Computed values

O1 Zn1, Pt_Zn, charge +1, spin 1/2, about Cs symmetry, nucleus: Zn with 4 O at 1.96 to 2.01 Å, 3.05 Å from the atom with the most spin, mean of 2 alike by r2SCAN on HSE06 geometries (remark: the isotropic part lacks core polarization) => ⁶⁷Zn isotropic hyperfine interaction A_iso -7.95 MHz, b(⁶⁷Zn) (hyperfine convention A∥ = a + 2b) -0.88 MHz
Ga1 In1 O4 Zn1 (P2/m, monoclinic), N_O, Ga and Zn ordered in rows, charge +1, spin 1, on the O site with 2 Ga and 2 Zn at a mean 1.99 Å, about Cs symmetry, nucleus: Zn with 3 O at 1.95 to 1.97 Å and 1 N at 2.04 Å, 2.04 Å from the atom with the most spin, mean of 2 alike by PBEsol on HSE06 geometries (remark: this charge is never the stable one; the isotropic part lacks core polarization) => ⁶⁷Zn isotropic hyperfine interaction A_iso -13.2 MHz, b(⁶⁷Zn) (hyperfine convention A∥ = a + 2b) 3.71 MHz